{"compound": "Ag₂SiO₃ (silver metasilicate)", "space_group": "P2₁2₁2₁, no. 19", "method": "DFT-r2SCAN", "κ_lat along the highest-conductivity axis (T = 300 K, r²SCAN) [W/(m K)]": 1.98}
{"compound": "CaGe(BO3)2", "space_group": "R-3", "method": "DFT-r2SCAN", "κ_lat along the highest-conductivity axis (T = 300 K, r²SCAN) [W/(m K)]": 15.45}
{"compound": "ordered In₀.₅Al₀.₅N", "space_group": "Pna2₁, no. 33", "method": "DFT-r2SCAN", "κ_lat along the highest-conductivity axis (T = 300 K, r²SCAN) [W/(m K)]": 53.94}
{"compound": "Zn₂SiTe₄", "space_group": "I4̄2m, no. 121", "method": "DFT-r2SCAN", "κ_lat along the highest-conductivity axis (T = 300 K, r²SCAN) [W/(m K)]": 6.95}
{"compound": "Ba3Zr2O7", "space_group": "I4/mmm", "method": "DFT-r2SCAN", "κ_lat along the highest-conductivity axis (T = 300 K, r²SCAN) [W/(m K)]": 3.86}
{"compound": "ZrAuIn", "space_group": "F-43m", "method": "DFT-r2SCAN", "κ_lat along the highest-conductivity axis (T = 300 K, r²SCAN) [W/(m K)]": 12.75}
{"compound": "Sr₂BeSi₂O₇", "space_group": "P4̄2₁m, no. 113", "method": "DFT-r2SCAN", "κ_lat along the highest-conductivity axis (T = 300 K, r²SCAN) [W/(m K)]": 5.00}
{"compound": "Ba₃Lu₄O₉", "space_group": "R3, no. 146", "method": "DFT-r2SCAN", "κ_lat along the highest-conductivity axis (T = 300 K, r²SCAN) [W/(m K)]": 1.63}
{"compound": "ZnAl2GeN4", "space_group": "I-42m", "method": "DFT-r2SCAN", "κ_lat along the highest-conductivity axis (T = 300 K, r²SCAN) [W/(m K)]": 81.78}
{"compound": "MgZn₂Te₃", "space_group": "Cc, no. 9", "method": "DFT-r2SCAN", "κ_lat along the highest-conductivity axis (T = 300 K, r²SCAN) [W/(m K)]": 12.77}
{"compound": "orthorhombic La₂TiO₅", "system": "temperature: 300", "method": "DFT-r2SCAN", "κ_lat along the highest-conductivity axis (T = 300 K, r²SCAN) [W/(m K)]": 4.29, "average lattice thermal conductivity κL at 300 K without isotope scattering (Boltzmann transport equation, r2SCAN) [W/(m K)]": 2.77, "proportion of heat-carrying phonon scattering due to four-phonon interactions in an r2SCAN BTE calculation at 300 K [%]": 12.5, "κ-weighted median phonon MFP (r2SCAN, BTE, 300 K) [nm]": 15.7, "κL along a at 300 K (BTE, r2SCAN) [W/(m K)]": 2.02, "lattice contribution to the thermal conductivity along b at 300 K (Boltzmann transport, r2SCAN meta-GGA) [W/(m K)]": 4.29}
{"compound": "In₂GeTe", "space_group": "I4̄2d, no. 122", "method": "DFT-r2SCAN", "κ_lat along the highest-conductivity axis (T = 300 K, r²SCAN) [W/(m K)]": 5.70}
{"compound": "Y₄Zr₃O₁₂", "space_group": "P1̄, no. 2", "method": "DFT-r2SCAN", "κ_lat along the highest-conductivity axis (T = 300 K, r²SCAN) [W/(m K)]": 7.34}
{"compound": "Sr₃Ga₂As₄", "space_group": "C2/c, no. 15", "method": "DFT-r2SCAN", "κ_lat along the highest-conductivity axis (T = 300 K, r²SCAN) [W/(m K)]": 1.70}
{"compound": "Sr₂Al₂SiO₇", "space_group": "P2₁, no. 4", "method": "DFT-r2SCAN", "κ_lat along the highest-conductivity axis (T = 300 K, r²SCAN) [W/(m K)]": 4.45}
{"compound": "stannite Cu₂ZnSiTe₄", "method": "DFT-r2SCAN", "κ_lat along the highest-conductivity axis (T = 300 K, r²SCAN) [W/(m K)]": 9.29}